Computed values

Compound	Case	Method	Remark	Result
non-crystalline InGaZnO4 formed by cooling at 270 kelvin per picosecond	O atom (bonded to 1 In, 2 Ga and 1 Zn; 3.73 Å from the defect) at interstitial H (charge -1; as H on metal; nearest metals In at 1.8 Å, In at 2.8 Å, Zn at 3.1 Å, Ga at 3.1 Å and Zn at 3.3 Å)	HSE06 on r²SCAN geometries	such values missed their lab check; a learned potential made the glass; usually not the lowest form at this charge	nuclear quadrupole coupling constant C_Q of ¹⁷O 3.45 MHz
β-Si3N4(0001) with 6.0 NH2 and 6.0 NH per nm²	Hf atom (in H6HfN3; bonded to 3 N, and to 3 N of the surface) of the adsorbed product of the step N-HfCl(NH2)2* + NH3 → N-Hf(NH2)3* + HCl (earlier: HfCl4 binds at N-H and loses Cl as HCl, then NH3 replaces the grafted group's Cl with NH2, releasing HCl (twice)), coverage 0.67 per nm²	r²SCAN ΔSCF on r²SCAN+rVV10 geometries	its lab check passed, but had no case like this; its calibration, in a metal, may not carry over; the product may have lower forms; less sure for a transition metal in a compound	Hf 4f7/2 BE (vs. E_vac of the adsorbate-free surface, one-point calibration to experiment) 19.20 eV
CO2 adsorbed on Al-terminated γ-TiAl(110)	-	RPBE//rev-vdW-DF2	the same calculation in rev-vdW-DF2 missed its lab check	ΔE_ads (negative for stable adsorption) -0.21 eV; E_f [H2O(g)/CH4(g)/H2(g) reference] 1.81 eV
I loss from SiBrI* to give SiBr* and I* on the Si-terminated (10-11) facet of hexagonal-phase MoSi2	-	rev-vdW-DF2	the saddle has no imaginary mode on a rigid slab; the barrier may be too low, as DFT didn't follow the whole path	Si-I bond length in the transition state (breaking bond) 3.99 Å; q_ads(TS), net Bader charge -0.39 e; ΔZPE‡ (forward) -0.01 eV
gas-phase dissociative ionization e⁻ + GeEt4 → GeEt3⁺ + C2H5 + 2 e⁻	-	ωB97M-V//ωB97X-D3(BJ)	not checked against measurements	thermochemical threshold at 0 K 9.29 eV
polar o-phase of Hf0.5Zr0.5O2 (Pca2₁)	(001) film at -1% biaxial strain, one quasi-random Hf16Zr16O64 cell, lowest unconstrained path found for polarization reversal in 32 formula units	r²SCAN	not checked against measurements	transition-state energy for polarization switching, relative to the initial polar state 33.3 meV per formula unit
SiH2Cl2 adsorbed on Si0.5Ge0.5(100)-(2×1), with one Cl on each dimer atom	coverage 0.82 per nm², intact	r²SCAN+rVV10	one random arrangement of the alloy	closest nonbonded contact between adsorbate Si and surface Cl 3.49 Å; largest-magnitude change in Si-H bond length on adsorption (signed) -0.004 Å; largest-magnitude change in Si-Cl bond length on adsorption (signed) 0.004 Å
the aqueous oxidation of the Ga-As bond of GaCl2(H2O)-AsH2 (a cluster model of GaAs) by Br2	3 further explicit waters, etchant at 1 mol/L, multistep oxidation	r²SCAN-D4/SMD//B3LYP-D4	this method missed its lab check; the metal has fewer neighbors than in many solids, so may react far more easily than its film; the metal may hold too few waters; ωB97M-V's barriers on metals are below measured ones	Gibbs free energy barrier at 25 °C (largest rise from the reactants or any preceding minimum) 92.4 kJ/mol; lg(k/s⁻¹) per bond from Eyring theory at 25 °C and c(etchant) = 1 mol/L -3.4